DFT results

Be₂CdKF₈ [C2/m] was studied in r2SCAN meta-GGA, where its Vzz at the Be nucleus equals 0.38 ×10²¹ V/m², its EFG asymmetry parameter η at the Be site equals 0.09, its absolute value of the nuclear quadrupole coupling constant of beryllium equals 0.488 MHz and its Be NQR frequency ν_NQR (highest line) equals 0.244 MHz.
LaMgBi2 [P4/mmm] was studied in r2SCAN+rVV10, where its 450 nm reflectance equals 48 %, its 550 nm reflectance equals 46 %, its 633 nm reflectance equals 57 % and its 650 nm reflectance equals 60 %.
Within r2SCAN meta-GGA, K2Zr(AsO4)2 [P-3] is found to have a hole eff. mass (ab plane) of 13 m_e and a mh* along c of 9.6 m_e.
Al₂Pd₅Ca₃ [P4/mbm] was studied in r2SCAN meta-GGA, where its 450 nm reflectance equals 51 %, its 550 nm reflectance equals 70 %, its 633 nm reflectance equals 72 % and its 650 nm reflectance equals 73 %.